[DFT (r2SCAN)] amorphous InGaZnO4 quenched at 270 K/ps, O atom (bonded to 1 Ga and 2 Zn; 3.58 Å from the defect) at interstitial H (charge +1; as a hydroxyl; nearest metals Ga at 2.4 Å, In at 2.6 Å, In at 2.8 Å, Zn at 2.9 Å and Ga at 3.1 Å) (remark: such values missed their lab check; a learned potential made the glass): ¹⁷O NMR quadrupolar coupling parameter C_Q = -4.43 MHz, electric field gradient asymmetry parameter = 0.88
[DFT (r2SCAN)] amorphous Ga2O3, O atom (bonded to 3 Ga; 2.95 Å from the defect) at an O vacancy holding two H (charge 0; as two H on metals; the missing O was bonded to 3 Ga; nearest metals Ga at 1.7 Å, Ga at 1.9 Å, Ga at 2.1 Å, Ga at 2.9 Å and Ga at 3.2 Å) (remark: such values missed their lab check; a learned potential made the glass): ¹⁷O NMR quadrupolar coupling parameter C_Q = 5.01 MHz, electric field gradient asymmetry parameter = 0.54
[DFT (r2SCAN)] amorphous In-Ga-Zn oxide (In:Ga:Zn = 3:1:1), O atom (of a hydroxyl; neighbours Zn at 1.95 Å (which has 4 O), Zn at 2.03 Å (4 O), In at 2.18 Å (5 O); H at 0.969 Å; 0.97 Å from the defect) at interstitial H (charge -1; as a hydroxyl; nearest metals Zn at 2.3 Å, Zn at 2.5 Å, In at 2.5 Å, In at 2.8 Å and Ga at 3.0 Å) (remark: such values missed their lab check; a learned potential made the glass; metals trap two of the electrons, and in HSE06 such forms are almost never as stable as charge +1; includes a lasting rearrangement of the glass): ¹⁷O NMR quadrupolar coupling parameter C_Q = -6.22 MHz, electric field gradient asymmetry parameter = 0.17
[LAK on r2SCAN geometries] amorphous mixed oxide of indium, gallium and zinc in the atomic proportions 1:3:2, O atom (bonded to 2 Ga and 1 Zn; 3.10 Å from the defect) at an O vacancy holding one H (charge +1; as H on metal; the missing O was bonded to 3 Ga; nearest metals Ga at 1.7 Å, Ga at 2.0 Å, Ga at 2.2 Å, Ga at 3.5 Å and Ga at 3.5 Å) (remark: such values missed their lab check; a learned potential made the glass): ¹⁷O NMR quadrupolar coupling parameter C_Q = 5.65 MHz
[DFT (r2SCAN)] amorphous mixed oxide of indium, gallium and zinc in the atomic proportions 4:2:3, O atom (bonded to 2 In and 1 Zn; 3.24 Å from the defect) at interstitial H (charge -1; as H on metal; nearest metals Zn at 1.6 Å, Zn at 2.0 Å, Ga at 2.5 Å, In at 3.2 Å and In at 3.2 Å) (remark: such values missed their lab check; a learned potential made the glass; usually not the lowest form at this charge): ¹⁷O NMR quadrupolar coupling parameter C_Q = 5.71 MHz, electric field gradient asymmetry parameter = 0.46
[DFT (r2SCAN)] amorphous In-Ga-Zn oxide (In:Ga:Zn = 3:1:2), O atom (bonded to 2 In and 2 Zn; 3.94 Å from the defect) at interstitial H (charge -1; as H on metal; nearest metals Ga at 1.6 Å, Zn at 2.1 Å, In at 3.1 Å, Zn at 3.2 Å and In at 3.3 Å) (remark: such values missed their lab check; a learned potential made the glass; usually not the lowest form at this charge; includes a lasting rearrangement of the glass): ¹⁷O NMR quadrupolar coupling parameter C_Q = 0.77 MHz, electric field gradient asymmetry parameter = 0.61
[HSE06 on r2SCAN geometries] amorphous mixed oxide of indium, gallium and zinc in the atomic proportions 1:2:1, O atom (bonded to 2 In, 1 Ga and 1 Zn; 3.42 Å from the defect) at interstitial H (charge +1; as a hydroxyl; nearest metals Zn at 2.4 Å, Zn at 2.5 Å, Zn at 2.7 Å, Ga at 3.1 Å and Ga at 3.1 Å) (remark: such values missed their lab check; a learned potential made the glass; the sign means little, as η is near 1): ¹⁷O NMR quadrupolar coupling parameter C_Q = -3.02 MHz
[HSE06 on r2SCAN geometries] amorphous ternary oxide containing indium and gallium in a mole ratio of 3 to 1, O atom (bonded to 2 In and 2 Ga; to 2 In and 1 Ga without the defect; 3.19 Å from the defect) at an O vacancy (charge 0; the missing O was bonded to 2 In and 1 Ga; nearest metals Ga at 1.6 Å, In at 2.0 Å, In at 2.6 Å, In at 2.9 Å and In at 3.7 Å) (remark: such values missed their lab check; a learned potential made the glass): ¹⁷O NMR quadrupolar coupling parameter C_Q = 2.99 MHz
[HSE06 on r2SCAN geometries] amorphous ternary oxide containing indium and zinc in a mole ratio of 1 to 2, O atom (bonded to 1 In and 3 Zn; 3.44 Å from the defect) at an O vacancy (charge +2; the missing O was bonded to 4 In; nearest metals In at 2.1 Å, In at 2.2 Å, In at 2.4 Å, In at 2.8 Å and Zn at 3.0 Å) (remark: such values missed their lab check; a learned potential made the glass; includes a lasting rearrangement of the glass): ¹⁷O NMR quadrupolar coupling parameter C_Q = 3.67 MHz
[DFT (r2SCAN)] amorphous mixed oxide of indium, gallium and zinc in the atomic proportions 2:2:1, O atom (bonded to 2 In, 1 Ga and 1 Zn; 3.67 Å from the defect) at interstitial H (charge +1; as a hydroxyl; nearest metals In at 2.3 Å, Ga at 2.6 Å, In at 2.6 Å, In at 2.7 Å and Ga at 2.9 Å) (remark: such values missed their lab check; a learned potential made the glass): ¹⁷O NMR quadrupolar coupling parameter C_Q = -1.43 MHz, electric field gradient asymmetry parameter = 0.64
[DFT (r2SCAN)] amorphous In-Zn oxide (In:Zn = 1:1), O atom (bonded to 3 In and 1 Zn; 2.79 Å from the defect) at an O vacancy (charge 0; the missing O was bonded to 3 In and 1 Zn; nearest metals In at 2.0 Å, In at 2.4 Å, Zn at 2.6 Å, In at 2.8 Å and Zn at 3.4 Å) (remark: such values missed their lab check; a learned potential made the glass): ¹⁷O NMR quadrupolar coupling parameter C_Q = -2.89 MHz, electric field gradient asymmetry parameter = 0.25
[r2SCAN with semicore states] amorphous Ga-Zn oxide (Ga:Zn = 5:1), O atom (bonded to 3 Ga at 1.82 to 1.92 Å), defect-free, quenched sample 2 (remark: such values missed their lab check; a learned potential made the glass): ¹⁷O NMR quadrupolar coupling parameter C_Q = 4.41 MHz